Calculated properties

cobalt metal (No. 225), atomic F_ads on the (111) face, hcp-hollow adsorption of F midway between close-packed steps (type B, triangular microfacet), 3-fold coordinated by terrace Co, F–F spacing 7.3 Å in the step direction, unreconstructed vicinal (332) with 11.3 Å terraces by DFT-PBEsol -> local magnetic moment on F 0.1 μB